VPd5Pt2 (Pbam) was studied in DFT-r2SCAN, where its enthalpy of formation equals -0.2 eV/atom.
the yttrium americium nitride YAm<sub>5</sub>N<sub>6</sub> (No. 12) was studied in DFT-r2SCAN, where its enthalpy of formation equals -1.4 eV/atom.
Within r2SCAN+U+rVV10, CoCuBrCl<sub>3</sub> (No. 1) is found to have an enthalpy of formation of -0.7 eV/atom.
CoSb2F12 (P-1) was studied in r2SCAN+U+rVV10, where its enthalpy of formation equals -2.5 eV/atom.
the strontium silver selenide SrAg<sub>2</sub>Se<sub>2</sub> (No. 139) was studied in DFT-r2SCAN, where its enthalpy of formation equals -1.0 eV/atom.
Li2AlH5 (Cmcm) was studied in DFT-r2SCAN, where its enthalpy of formation equals -0.3 eV/atom.
Within DFT-r2SCAN, LaZn3Si2 (C2/m) is found to have an enthalpy of formation of -0.3 eV/atom.
Within DFT-r2SCAN, MgZrPt2Zn2 (P-3m1) is found to have an enthalpy of formation of -0.7 eV/atom.
Within DFT-r2SCAN, intermetallic Nb<sub>3</sub>AuSn (No. 11) is found to have an enthalpy of formation of -0.1 eV/atom.
Within r2SCAN+rVV10, C12H11ClFeO (P21) is found to have an enthalpy of formation of -0.1 eV/atom.
La<sub>6</sub>GeSi<sub>2</sub> (No. 71) was studied in DFT-r2SCAN, where its enthalpy of formation equals -0.6 eV/atom.
NpSe<sub>2</sub>I<sub>12</sub> (No. 166) was studied in r2SCAN+rVV10, where its enthalpy of formation equals -0.3 eV/atom.